First-principles data

Cd₇Mg₈AgTe₁₆(100) (Pm), slab: large by the study of adsorption in BEEF-vdW (on RPBE's structures) => Bayesian error estimate σ for the adsorption energy of chlorine (BEEF-vdW) 0.17 eV